{"compound": "Cd5HgSSe5", "space_group": "R3, No. 146", "system": "H(i)^{0}, calculated in a cell of 24 atoms", "method": "r2SCAN", "maximum host-atom displacement [angstrom]": 0.586}